With HSE06, we obtain for Cu<sub>3</sub>Ag<sub>2</sub> in I4/mmm a near-Fermi-level density of states (DOS, window half-width ≈ 0.2 eV) of 0.225 states/eV per atom.